DFT results

Q: What does LDA give for a neutral Sc vacancy in Sc2CrSbO8 [Cmmm] (24 atoms per supercell) (remark: doubtful)?
A: The net spin moment of the cell is 0.097 μB and the largest spin moment on one atom is 0.018 μB.

Task: estimate the PBEsol+SOC result for a Nd atom occupying a La lattice site in LaCoH6 [R-3m] (1 out of 4).
Answer: net spin moment of the cell 2.947 μB, largest spin moment on one atom 2.842 μB and largest orbital moment on one atom, in size 2.480 μB

Q: What does GGA-PBEsol give for a neutral I vacancy (2-fold site) in a sheet of YI3 (32 atoms per supercell)?
A: The net spin moment of the cell is 1 μB and the largest spin moment on one atom is 0.212 μB.

Q: What does r²SCAN give for a neutral Zn vacancy in Zn2CrAl3O8 [R-3m] (28 atoms per supercell)?
A: The net spin moment of the cell is 4 μB.

Q: What does GGA-PBEsol give for a Na atom occupying a Sr lattice site in Sr2VPO7 [Cm] (1 out of 6)?
A: The net spin moment of the cell is 1 μB and the largest spin moment on one atom is 0.121 μB.

Q: What does TASK give for a Sr atom occupying an Y lattice site (site 2 of 2) in hexagonal YInO3 [P6_3cm] (1 out of 6)?
A: The net spin moment of the cell is 1 μB and the largest spin moment on one atom is 0.099 μB.

Q: What does GGA-PBEsol give for a Br atom occupying an O lattice site (site 3 of 4) in NbVO5 [Pnma] (1 out of 20) (remark: doubtful)?
A: The net spin moment of the cell is 0.428 μB and the largest spin moment on one atom is 0.056 μB.

Task: estimate the LDA result for a neutral K vacancy in KMnCl3 [I4/mcm] (30 atoms per supercell) (remark: doubtful).
Answer: net spin moment of the cell 0.065 μB and largest spin moment on one atom 4.205 μB

Task: estimate the SOGGA result for a Nb atom occupying a Sn lattice site in K2NiF4-type Ba2SnO4 (1 out of 5) (remark: doubtful).
Answer: net spin moment of the cell 0.274 μB and largest spin moment on one atom 0.163 μB

Task: estimate the r2SCAN+D3(BJ) result for a Bi atom occupying a Zn lattice site (site 3 of 4) in BeZn4Te5 [R3m] (1 out of 16) (remark: doubtful: the moment doesn't fit the electron count, so bands are partly filled on this k-mesh).
Answer: net spin moment of the cell 0.575 μB and largest spin moment on one atom 0.202 μB

Task: estimate the r2SCAN+rVV10 result for a neutral In vacancy in YSc2InN4 [Cmmm] (32 atoms per supercell).
Answer: net spin moment of the cell 3 μB and largest spin moment on one atom 0.410 μB

Q: What does r²SCAN give for Zn substituting for V in MgVO3 [Cmcm] (8.33% Zn)?
A: The net spin moment of the cell is 9 μB and the largest spin moment on one atom is 0.789 μB.

Q: What does r2SCAN+rVV10 give for a C atom occupying a N lattice site (site 2 of 2) in CdSiN2 [Pna2_1] (1 out of 16)?
A: The net spin moment of the cell is 1 μB and the largest spin moment on one atom is 0.366 μB.

Q: What does GGA-PBEsol give for a F atom occupying an O lattice site (site 2 of 4) in Ba2MnO3 [C2/c] (1 out of 12) (remark: not the ground state)?
A: The net spin moment of the cell is 19 μB and the largest spin moment on one atom is 3.776 μB.

Task: estimate the r²SCAN result for an As atom occupying a Te lattice site in Ag2In2S3Te [C2] (20% As substitution).
Answer: net spin moment of the cell 1 μB and largest spin moment on one atom 0.314 μB

Task: estimate the GGA-PBEsol result for a vanadium atom occupying a Bi lattice site in rhombohedral double perovskite Ba2BiTaO6 (1 out of 4).
Answer: net spin moment of the cell 2 μB and largest spin moment on one atom 1.613 μB

Q: What does AM05 give for a W atom occupying a Ta lattice site in GaTaO4 [I4_1md] (1 out of 8)?
A: The net spin moment of the cell is 0.999 μB and the largest spin moment on one atom is 0.746 μB.

Task: estimate the r2SCAN+D3(BJ) result for a Cd atom occupying a Ni lattice site in O1-NiO2 (5.56% Cd substitution).
Answer: net spin moment of the cell 2 μB and largest spin moment on one atom 0.294 μB

Task: estimate the r2SCAN+rVV10 result for N substituting for O in CsCoC4O4 [I-4] (1 in 16).
Answer: net spin moment of the cell 1 μB and largest spin moment on one atom 0.743 μB

Q: What does r2SCAN+rVV10 give for a Cl atom occupying an O lattice site (5-fold site) in RbLiCrO4 [P31c] (1 out of 24)?
A: The net spin moment of the cell is 1 μB and the largest spin moment on one atom is 0.803 μB.

Q: What does OFR2 give for a Hf atom occupying a Ta lattice site in wolframite-type ScTaO4 [P2/c] (25% Hf substitution)?
A: The net spin moment of the cell is 1 μB and the largest spin moment on one atom is 0.123 μB.

Q: What does SOGGA11 give for a neutral H vacancy (site 3 of 4) in H8CdCuO4Cl4 [P-1] (36 atoms per supercell)?
A: The net spin moment of the cell is 1 μB and the largest spin moment on one atom is 0.593 μB.

Q: What does r²SCAN give for Zr substituting for Ta (next to 12 Mn, 3 Ta and 1 Ti) in TiTa3Mn8 [P3m1] (1 in 9) (remark: doubtful)?
A: The net spin moment of the cell is 27.45 μB.

Q: What does mBEEF give for a Rh atom occupying an In lattice site in In2Ge2O7 [Fd-3m] (1 out of 8)?
A: The net spin moment of the cell is 2 μB and the largest spin moment on one atom is 1.469 μB.